Within r²SCAN, monoclinic molybdenum sesquisulfide (space group P2_1/m, monoclinic) (remark: the magnetic order is undecided) is found to have a net magnetic moment of 0.0 μB/atom.

NaCo2O4H (space group P-3m1) was studied in HSE06, where its calculated band gap equals 4.0 eV.

half-Heusler NiVSb was studied in r²SCAN, where its volume equals 17 Å³/atom.

C15 Mg2Gd was studied in PBE, where its largest atomic moment equals 7.25 μB, its magnetisation equals 0.00 T, its size of the spin polarisation at Fermi level equals 0.0 % and its lead of parallel spins over the best other order equals -13 meV per magnetic atom.